Simulation summary

bare Mo(110) versus 4H-SiC(0001), with one OH on each top Si atom, initial uptake of MoO2Cl2 after the inhibitor aniline (100 Pa; a full layer wherever it stays), precursor at 10 Pa
functional: transition-state theory on r2SCAN+rVV10 (no better than guessing on published processes)
remark: this method missed its lab check on sticking probabilities; first steps on ideal surfaces, not a film's selectivity; the limits are for a further step that takes 1 s or no time; this approach missed its lab check on selectivity; uptake on Mo(110) may be too high; uptake on hydroxylated SiC is rough
lower limit of the base-10 logarithm of the rate of uptake on Mo(110) relative to that on hydroxylated SiC at 250 °C: 0.9
lower limit of the base-10 logarithm of the rate of uptake on Mo(110) relative to that on hydroxylated SiC at 400 °C: -1.4
lower limit of the base-10 logarithm of the rate of uptake on Mo(110) relative to that on hydroxylated SiC at 550 °C: -0.9
upper bound of log10 of the Mo(110)-to-hydroxylated-SiC uptake-rate ratio at 250 °C: 8.4
upper bound of log10 of the Mo(110)-to-hydroxylated-SiC uptake-rate ratio at 400 °C: 7.8
upper bound of log10 of the Mo(110)-to-hydroxylated-SiC uptake-rate ratio at 550 °C: 7.3